Simulation summary

Formula  Symmetry  System  Theory  Remark  Work function φ [eV]  experiment
CoCu$_{2}$(001) surface  I4/mmm  16.9 Å thin film  PBE  -  4.5  -
WMo(100) surface  C2/m  4.4 Å thin film  r²SCAN  -  4.5  -
Nb$_{3}$VN$_{4}$(11$\bar{2}$0) surface  P$\bar{6}$m2  4.4 Å thin film  PBEsol  -  4.0  -
W3Mo2Si10  Fmmm  (001) surface, 11.3 Å film  r²SCAN  -  4.1  -
TaNb5P6  Imm2  (010) surface, 5.0 Å film  r²SCAN  -  4.6  -
1T-TiSe$_{2}$  -  2D sheet, 5-layer  LDA  -  5.6  -
rock salt GaN(001) surface  Fm$\bar{3}$m  10.7 Å thin film  PBE  -  4.7  GaN (P63mc): work function 4.1 eV
Cu  -  (111) film, about 10 Å thick  LDA  -  5.1  -
D019 Mg$_{3}$Sn(0001) surface  -  10.3 Å thin film  PBE  -  3.3  -
α-ZrSi  Pnma  (100) surface, 6.9 Å film  PBE  -  2.7  -
TiVGe$_{2}$Si$_{2}$(100) surface  C2  6.3 Å thin film  revPBE  -  4.0  -
Zn$_{2}$PBr  -  Se replacing P (SeP) in a sheet, 11.1% Se substitution  PBEsol  doubtful  3.3  -